Calculated properties

crystal  symmetry  system  theory  remark  result
strontium silicide (Sr₂Si₃)  Cmcm  -  HSE12s  -  calculated energy gap 0.0 eV
TiRh₂Ni intermetallic  P4/mmm  -  DFT-HSE06  -  average DOS within approximately ±0.4 eV of the Fermi level 0.615 states/eV per atom
vanadium rhenium molybdenum sulfide (V₂ReMoS₈)  Pmm2  neutral Mo on the vanadium site (Mo_V) (site 1 of 2), relative to the pure elements, supercell of 24 atoms  PET-OMat-S (machine-learned potential)  doubtful: it includes the strain energy of another functional's geometry  defect formation enthalpy ΔHf 0.0 eV
Tl2Cu2SnSe4  Fmm2  (110) surface, 16.0 Å film  HISS  -  ionization potential (IP) 6.2 eV
yttrium nitride (Y₄N₃)  I4/mmm  (100) face, slab thickness = 12.2 Å  HSEsol  -  average DOS within approximately ±0.2 eV of the Fermi level 0.254 states/eV per atom
CdSnSb2  -  (110) film, about 14 Å thick  HSEsol  -  CBM depth below vacuum 4.3 eV
niobium tungsten aluminum nitride (NbW₃Al₂N₆)  P1  neutral C interstitial defect (Cᵢ), relative to the pure elements, supercell of 36 atoms  PET-OMat-S (machine-learned potential)  -  defect formation enthalpy ΔHf 1.2 eV
strontium nickel germanide (Sr₂NiGe)  R3m  neutral Ni on the Ge site (Ni_Ge), supercell of 28 atoms  optPBE-vdW  -  average DOS within approximately ±0.4 eV of the Fermi level 0.875 states/eV per atom